BaFeCoP2 in F222 was studied in r2SCAN+rVV10 (remark: doubtful: it includes the strain energy of another functional's geometry), where its ΔHf equals -0.8 eV per atom. Within r²SCAN, Sc3Co2Zn in P4/mmm (no spin) is found to have a DOS within ~0.4 eV of EF of 0.563 states/eV per atom and an energy relative to the ferromagnetically initialized state of 198.2 meV per Co atom. Within MACE-MPA-0 (machine-learned potential), orthorhombic Ti6Co5Cu in Immm, no. 71 (remark: without LO-TO splitting) is found to have a highest Γ-point phonon frequency of 290 1/cm. Within HSE03, monoclinic Pb5Si3Ge2 in Cm, no. 8 is found to have a volume of 30 Å³ per atom. tetragonal K2InH5 in P4/mmm, no. 123 was studied in r²SCAN, where its volume equals 18 Å³ per atom. Within r²SCAN, cubic Co4CuSe8 in F-43m, no. 216 is found to have an a-axis length of 9.877 Å, a density ρ of 6.418 g cm⁻³, a mean distance to the closest neighbouring atom of 2.342 Å, a minimum first-shell distance around Cu of 2.335 Å and a d_max from Cu to its first coordination shell of 2.335 Å. Within HSE, rhombohedral LiYbSe2 in R-3m, no. 166 is found to have a volume of 22 Å³ per atom. Within PET-OMat-S (machine-learned potential), monoclinic In3Al2N3As2 in Cm, no. 8 is found to have a ΔHf of -0.3 eV per atom. Within SCAN0, monoclinic zirconium trisulphide in P2_1/m, no. 11 ([001] axis strained uniaxially by -2.25%) is found to have a calculated band-gap energy of 2.9 eV. Experimentally, unstrained ZrS3 (monoclinic, P21/m) has an optical gap of 2.17 eV (single crystal, optical transmission). Within GGA-PBEsol, rhombohedral Sc5SeS4 in R-3m, no. 166 is found to have an elastic modulus C33 of 151.7 GPa, an elastic modulus C44 of 86.05 GPa, a Hill-averaged Poisson ratio of 0.272, a polycrystalline longitudinal sound velocity of 6.667 km/s, a transverse acoustic velocity vT in polycrystalline form of 3.734 km/s and a Debye temperature from elastic wave velocities of 476.1 K. Within HSE, rhombohedral NaIn4I5 in R-3m, no. 166 (ε_biax = +1.2% in the (0001) plane) is found to have an a-axis length of 4.935 Å, a unit-cell edge length c of 59.89 Å, a density ρ of 4.405 g cm⁻³, a mean distance to the closest neighbouring atom of 3.459 Å, a minimum first-shell distance around Na of 3.337 Å and a d_max from Na to its first coordination shell of 3.337 Å. rhombohedral Al4N2PAs in R3m, no. 160 (+3.6% (11-20) biaxial strain, out-of-plane dimension fixed) was studied in r²SCAN, where its mean distance to the closest neighbouring atom equals 2.070 Å, its minimum first-shell distance around N equals 1.926 Å and its d_max from N to its first coordination shell equals 2.214 Å. Within vdW-DF3-opt1, cubic krypton in Im-3m, no. 229 is found to have a structural energy difference ΔE relative to the hcp phase of 7.03 meV/atom. rhombohedral PtRu in R-3m, no. 166 was studied in GGA-PBEsol, where its volume equals 14 Å³ per atom. NbW3Se5Te3 in P3m1 was studied in SCAN, where its DOS within ~0.4 eV of EF equals 0.251 states/eV per atom. C2N2O in Pbca was studied in HSE06+D3(BJ), where its calculated band-gap energy equals 6.8 eV.